First-principles data

- La4CN (space group P2/m): r2SCAN+rVV10 site moments (C) -0.03 μB
- Li3UV2S6 (space group No. 12): DFT (r2SCAN) site moments (U) 1.76 μB, site moments (V) 2.20 μB
- HgTaSe2 (space group No. 187): r2SCAN+rVV10 site moments (Ta) 0.35 μB
- Eu2BN2I (space group No. 166): DFT (r2SCAN) site moments (Eu) 6.70 μB, site moments (N) -0.03 μB
- Ni2VS3 (space group P21/m): r2SCAN+rVV10 site moments (V) -0.63 μB
- SrLa2Y (space group No. 160): DFT (r2SCAN) site moments (Sr) 0.14 μB, site moments (Y) -0.06 μB
- Pu2I2Cl3 (space group No. 12): r2SCAN+rVV10 site moments (Pu) 5.14 μB, site moments (I) -0.04 μB
- Cr2Rh9Pd (space group No. 123): DFT (r2SCAN) site moments (Cr) 2.64 μB, site moments (Pd) -0.24 μB
- Mn2Ni2GeSi (space group Pmc21): DFT (r2SCAN) site moments (Ge) -0.11 μB, site moments (Si) -0.11 μB
- CrMn5Co6 (space group No. 71): DFT (r2SCAN) site moments (Cr) -1.96 μB
- KSrCrCl6 (space group P-31c): r2SCAN+U+rVV10 site moments (Cr) 2.75 μB
- Ni2Rh3Cu (space group C2/c): DFT (r2SCAN) site moments (Ni) 0.93 μB, site moments (Cu) 0.13 μB